DFT results

Formula; Symmetry; Case; Functional; Result
CaHf2Ni9; C2/m; Fe_Ni center (site 2 of 3), 1 of 27 replaced; r²SCAN+rVV10; "electronic density of states near the Fermi level (within about 0.4 eV) 0.799 states/eV per atom; spin polarisation near the Fermi level -27.07 %; net magnetic moment of the simulation cell (spin only) 6.948 μ_B; maximum site-projected spin moment 3.197 μ_B"
Y2O2Te; I4/mmm; neutral Te vacancy, 25-atom cell; HSE06; "theoretical largest energy gap near the Fermi level 2.203 eV; theoretical gap between the highest occupied and lowest unoccupied levels 0.141 eV"